Computed values

Within PBE, CdO (Fm-3m) (at 16 GPa) is found to have an average DOS within approximately ±0.2 eV of the Fermi level of 0.030 states/eV per atom. Within r2SCAN, CdCuS2 (P3m1) is found to have an average DOS within approximately ±0.2 eV of the Fermi level of 0.525 states/eV per atom and an average vF of 3.693 10⁵ m/s. A two-dimensional (2D) nanosheet of WSO6 was studied in PBEsol (remark: doubtful), where its average DOS within approximately ±0.2 eV of the Fermi level equals 0.123 states/eV per atom. NbPtS2Se2 (C2/m) (cell parameters taken from VPtS2Se2) was studied in r2SCAN, where its average DOS within approximately ±0.2 eV of the Fermi level equals 0.601 states/eV per atom. Within r2SCAN, Si3GeGa2 (F222) (cell parameters taken from Si3GeTa2) is found to have an average DOS within approximately ±0.2 eV of the Fermi level of 0.412 states/eV per atom. CuPt-ordered In2AsSb (R3m) (-1% biaxial strain in the (10-10) plane) was studied in PBE (remark: doubtful), where its average DOS within approximately ±0.2 eV of the Fermi level equals 0.028 states/eV per atom. Within rSCAN, AlCNi3 (Pm-3m) is found to have an average DOS within approximately ±0.2 eV of the Fermi level of 0.393 states/eV per atom. the Au-Ni-In compound AuNiIn (P63/mmc) was studied in RPBE, where its average DOS within approximately ±0.2 eV of the Fermi level equals 0.447 states/eV per atom. Within PBE+D3(BJ), NbSnS2Se2 (P2/m) ((100) biaxial strain, ε = -2.4%) is found to have an average DOS within approximately ±0.2 eV of the Fermi level of 0.443 states/eV per atom and a mean in-plane stress σ∥ (positive = tensile) of -3.476 GPa. platinum zinc antimonide (Pt3Zn3Sb2) (Pmm2) (P = 8 GPa) was studied in PBEsol, where its average DOS within approximately ±0.2 eV of the Fermi level equals 0.379 states/eV per atom. Within PBE, PbSiGe2 (P-4m2) (remark: doubtful) is found to have an average DOS within approximately ±0.2 eV of the Fermi level of 0.104 states/eV per atom. Within r2SCAN, L12 LaTl3 (Pm-3m) is found to have an average DOS within approximately ±0.2 eV of the Fermi level of 0.547 states/eV per atom and an average vF of 6.200 10⁵ m/s.